DFT results

With r2SCAN+rVV10, we obtain for Cs9SbTe3 (Pm-3m) a formation enthalpy of -1.00 eV atom⁻¹.
Calculations on Hf2HgSnB3 (P-3m1) with r2SCAN yield a formation enthalpy of -0.70 eV atom⁻¹.
Calculations on Li15W4O20 (P-1) with r2SCAN+U yield a formation enthalpy of -2.30 eV atom⁻¹.
Calculations on GaRh2O6 (P4_2/mnm) with r2SCAN yield a formation enthalpy of -1.17 eV atom⁻¹.
With r2SCAN, we obtain for NaSrCaNF2 (P3m1) a formation enthalpy of -2.39 eV atom⁻¹.
Calculations on Ca7Mn16BeAs16 (Pm) with r2SCAN yield a formation enthalpy of -0.83 eV atom⁻¹.
With r2SCAN+U+rVV10, we obtain for Ti5Sn3F30 (P1) a formation enthalpy of -3.21 eV atom⁻¹.
Calculations on MnIn18Ga17As35Se (Pm) with r2SCAN+rVV10 yield a formation enthalpy of -0.38 eV atom⁻¹.